Computed values

formula & symmetry & system & method & remark & result \\
\hline
SrAl₂Si₂ & - & (112̄0) slab, about 8 Å thick (on the ordered crystal's own axes), with Y for the outermost Sr & PBEsol & doubtful & DOS within ~0.2 eV of EF 0.465 states/eV per atom \\
LaRu₂As₂(100) surface & #139 & 8.4 Å film & PBE & - & DOS within ~0.2 eV of EF 0.706 states/eV per atom \\
TaNb2C3 & I4/mmm & (001) surface, 20.2 Å film & PBEsol & - & DOS within ~0.2 eV of EF 0.327 states/eV per atom \\
Ta₂MoCo₉(0001) surface & #166 & 18.4 Å film & r²SCAN & - & DOS within ~0.2 eV of EF 0.946 states/eV per atom \\
CuSnO₂ & #99 & - & r²SCAN & - & DOS within ~0.2 eV of EF 0.297 states/eV per atom; ⟨vF⟩ 4.352 10⁵ m/s \\
ε-titanium dihydride(101) surface & - & 12.6 Å film & PBE & - & DOS within ~0.2 eV of EF 0.497 states/eV per atom \\
PtNiTe₂(112̄0) surface & #160 & 7.8 Å film & PBE & - & DOS within ~0.2 eV of EF 0.647 states/eV per atom \\
TiSnS4 & C2/m & - & r²SCAN & - & DOS within ~0.2 eV of EF 0.109 states/eV per atom \\
TiTaGe₂Si₂(100) surface & #5 & 10.6 Å film & PBE & - & DOS within ~0.2 eV of EF 0.495 states/eV per atom \\
GaBi & - & (110) film, about 11 Å thick, with As for the outermost Bi & r²SCAN & doubtful & DOS within ~0.2 eV of EF 0.042 states/eV per atom \\
α-chromium metal(001) surface & - & 5.6 Å film & rev-vdW-DF2 & doubtful & DOS within ~0.2 eV of EF 1.497 states/eV per atom \\
B20 PtAl & P213 & (001) surface, 7.4 Å film & r2SCAN+rVV10 & - & DOS within ~0.2 eV of EF 0.325 states/eV per atom \\
LaAuAl₃(100) surface & #107 & 6.5 Å film & PBEsol & - & DOS within ~0.2 eV of EF 0.609 states/eV per atom \\
4H-elemental silver(0001) surface & #194 & 7.2 Å film & PW91 & - & DOS within ~0.2 eV of EF 0.302 states/eV per atom \\
Si2CGe & R3m & (11-20) surface, 8.5 Å film & PBE+D3(BJ) & - & DOS within ~0.2 eV of EF 0.189 states/eV per atom \\
fluorite-type platinum dialuminide(111) surface & #225 & 6.8 Å film & PBE & - & DOS within ~0.2 eV of EF 0.446 states/eV per atom \\
SnGe & Pmma & (001) surface, 12.3 Å film, hydrogen-capped & PBEsol & doubtful & DOS within ~0.2 eV of EF 0.047 states/eV per atom \\
RuO2 & P42/mnm & - & vdW-DF-C09 & - & DOS within ~0.2 eV of EF 0.549 states/eV per atom \\
Co₃NiCu₂(100) surface & #12 & 4.1 Å film & LDA & - & DOS within ~0.2 eV of EF 1.301 states/eV per atom; spin polarization near EF -73.13 %; largest on-site spin moment 1.615 Bohr magnetons \\
ZnZr₂(101) surface & #139 & 6.3 Å film & PBE & - & DOS within ~0.2 eV of EF 1.293 states/eV per atom \\
HfTaC₂(110) surface & #123 & 11.3 Å film & r2SCAN+rVV10 & - & DOS within ~0.2 eV of EF 0.294 states/eV per atom \\
PtNiGeSi(010) surface & #11 & 7.0 Å film & PBEsol & - & DOS within ~0.2 eV of EF 0.446 states/eV per atom \\
Hf₃C₂N(001) surface & #71 & 19.4 Å film & PBEsol & - & DOS within ~0.2 eV of EF 0.255 states/eV per atom \\
Hf4PtCd & - & (100) film, about 12 Å thick ({001} on the underlying tetragonal axes), with Ta for the outermost Hf & PBE & - & DOS within ~0.2 eV of EF 1.210 states/eV per atom \\
NbC & F-43m & (110) surface, 10.2 Å film & PBEsol & - & DOS within ~0.2 eV of EF 0.477 states/eV per atom \\
HfZrN₂(001) surface & #59 & 5.5 Å film & PBE & - & DOS within ~0.2 eV of EF 0.396 states/eV per atom \\
bcc gold(110) surface & - & 9.3 Å film & PBE & - & DOS within ~0.2 eV of EF 0.325 states/eV per atom \\
Hf₂Zr₃N₅ & #71 & - & PBE & - & DOS within ~0.2 eV of EF 0.289 states/eV per atom \\
RhCo(112̄0) surface & #187 & 8.0 Å film & PBE & - & DOS within ~0.2 eV of EF 1.372 states/eV per atom; spin polarization near EF -31.91 %; largest on-site spin moment 2.097 Bohr magnetons \\
W₂Mo₅ & - & (001) slab, about 10 Å thick ({411} on the underlying cubic axes), with Ru for the outermost Mo & PBE & - & DOS within ~0.2 eV of EF 0.916 states/eV per atom \\
Hf₂VSe₆ & #12 & ultrathin sheet, 2 layers & PBE+D3(BJ) & - & DOS within ~0.2 eV of EF 0.468 states/eV per atom; spin polarization near EF 79.92 %; largest on-site spin moment 1.214 Bohr magnetons \\
YNbPd & I4mm & (110) surface, 11.4 Å film & PBEsol & - & DOS within ~0.2 eV of EF 1.057 states/eV per atom \\